[DFT-LDA] NiC₂N₂S₂ (space group P1̄) (remark: doubtful: it includes the strain energy of another functional's geometry): formation energy = 0.2 eV atom⁻¹ [experiment: NiC2N2S2 (C2/m): formation enthalpy 0.141 eV/atom (298 K)]
[PET-OMAD-S (machine-learned potential)] InGaPBi (space group P3m1): formation energy = -0.1 eV atom⁻¹
[r²SCAN] Hg₅SeTe₄ (space group Imm2): formation energy = -0.2 eV atom⁻¹
[PET-OMAD-S (machine-learned potential)] Ag2AuSbTe4 (space group I-42m): formation energy = 0.1 eV atom⁻¹
[r²SCAN] HfWSi (space group Fmmm): formation energy = -0.4 eV atom⁻¹
[vdW-DF-cx] Sb₂SSeTe (space group P2₁/m) (remark: doubtful: it includes the strain energy of another functional's geometry): formation energy = -0.2 eV atom⁻¹
[r²SCAN] NaMgTeI (space group P3m1): formation energy = -1.3 eV atom⁻¹
[r2SCAN-L] Ru2IrAg (space group Pmmm): formation energy = 0.4 eV atom⁻¹
[GGA-PBEsol] ScInZr₂C₄ (space group Cmmm): formation energy = -0.1 eV atom⁻¹
[PET-OMat-S+D3(BJ) (machine-learned potential)] LuClI₂ (space group P2₁/m): formation energy = -1.9 eV atom⁻¹
[GGA-PBEsol] Cs₂MoOCl₅ (space group I4mm): formation energy = -1.7 eV atom⁻¹
[WC] K₂RbSc₃Se₆ (space group Cm) (remark: doubtful: it includes the strain energy of another functional's geometry): formation energy = -1.7 eV atom⁻¹